Calculated properties

Compound; Symmetry; Case; Functional; Remark; Result
monoclinic hafnium oxide; -; copper at the hafnium position, charge 0, spin 1/2, about C1 symmetry, nucleus: O with 3 Hf at 2.07 to 2.15 Å, 2.66 Å from the atom with the most spin; PBEsol on HSE06 geometries; a lower, rearranged state exists; "isotropic ¹⁷O HFCC -3.72 MHz; b(¹⁷O) in A∥ = a + 2b -6.75 MHz; quadrupolar coupling constant χ of oxygen-17 0.99 MHz; atomic spin population (Voronoi partitioning) 0.042 electrons"
quartz (silica); P3_221; carbon-fluorine pair (C_Si–F_O), charge 0, spin 1/2, about C1 symmetry, nucleus: O with 1 C at 1.36 Å and 1 Si at 1.64 Å, 1.36 Å from the atom with the most spin; r2SCAN on HSE06 geometries; in a test radical the isotropic part was over 25% off the all-electron value; "isotropic ¹⁷O HFCC -20.9 MHz; b(¹⁷O) in A∥ = a + 2b -17.3 MHz"